Calculated properties

With LAK on r²SCAN geometries, we obtain for an O atom (bonded to 2 In and 2 Zn; 2.64 Å from the defect) at an O vacancy (charge +2; the missing O was bonded to 3 In and 1 Ga; nearest metals Ga at 2.1 Å, In at 2.4 Å, In at 2.4 Å, In at 2.6 Å and In at 3.1 Å) in InGaZnO4 (amorphous, low density, 5.53 g/cm³) (remark: such values missed their lab check; a learned potential made the glass; the sign means little, as η is near 1) a ¹⁷O NMR quadrupolar coupling parameter C_Q of 1.86 MHz.